Simulation summary

Mo (Im-3m), Cu-C pair (Cu on Mo's site and interstitial C), 108-site supercell, 2.10 Å apart, sharing 4 host neighbours, C beside 5 Mo by r2SCAN → shortest C-Mo interatomic distance 1.93 Å